Calculated properties

crystal, space group, method, result
Au4Ag, C2/m, DFT-r2SCAN, number of electrons in occupied 4d states per Ag atom 9.9; Ag 4d-band center vs. EF (occupied states) -4.59 eV; number of electrons in occupied 5d states per Au atom 9.8; Au 5d-band center vs. EF (occupied states) -4.28 eV
C2H10N2O12S4Zn3, C2/c, r2SCAN+rVV10, number of electrons in occupied 2p states per N atom 3.9; N 2p-band center vs. VBM (occupied states) -7.78 eV; number of electrons in occupied 1s states per H atom 0.5; H 1s-band center vs. VBM (occupied states) -6.73 eV; number of electrons in occupied 3d states per Zn atom 9.9; Zn 3d-band center vs. VBM (occupied states) -4.81 eV
AlTa4GeC2, P-6m2, DFT-r2SCAN, number of electrons in occupied 4p states per Ge atom 2.8; Ge 4p-band center vs. EF (occupied states) -3.87 eV; number of electrons in occupied 2p states per C atom 3.2; C 2p-band center vs. EF (occupied states) -5.31 eV
NiZnGeO4, P4122, r2SCAN+U, number of electrons in occupied 3d states per Zn atom 9.9; Zn 3d-band center vs. VBM (occupied states) -4.69 eV; number of electrons in occupied 3d states per Ni atom 8.2; Ni 3d-band center vs. VBM (occupied states) -2.31 eV; number of electrons in occupied 4s states per Ge atom 0.6; Ge 4s-band center vs. VBM (occupied states) -8.11 eV
C6H5N3OS, P21, r2SCAN+rVV10, number of electrons in occupied 2p states per C atom 2.6; C 2p-band center vs. VBM (occupied states) -5.44 eV; number of electrons in occupied 1s states per H atom 0.7; H 1s-band center vs. VBM (occupied states) -5.59 eV; number of electrons in occupied 2p states per O atom 4.6; O 2p-band center vs. VBM (occupied states) -2.77 eV
MnZnKCl5, C2/c, r2SCAN+U+rVV10, number of electrons in occupied 3p states per K atom 6.0; K 3p-band center vs. VBM (occupied states) -11.81 eV; number of electrons in occupied 3d states per Zn atom 10; Zn 3d-band center vs. VBM (occupied states) -5.61 eV; number of electrons in occupied 3d states per Mn atom 5.2; Mn 3d-band center vs. VBM (occupied states) -2.64 eV
ZnS, P63mc, DFT-r2SCAN, number of electrons in occupied 3d states per Zn atom 10; Zn 3d-band center vs. VBM (occupied states) -6.13 eV; number of electrons in occupied 3p states per S atom 5.2; S 3p-band center vs. VBM (occupied states) -2.62 eV
AmRbFr2F6, R-3m, DFT-r2SCAN, number of electrons in occupied 2p states per F atom 5.7; F 2p-band center vs. VBM (occupied states) -4.74 eV